{"formula": "orthorhombic Pb2CdZnCu4Te8", "sg": "Amm2", "xc": "r2SCAN meta-GGA", "remark": "doubtful: it includes the strain energy of another functional's geometry", "enthalpy of mixing ΔH_mix from the I-42m end members Cu2CdPbTe4 and Cu2ZnPbTe4 [meV per atom]": 2.328}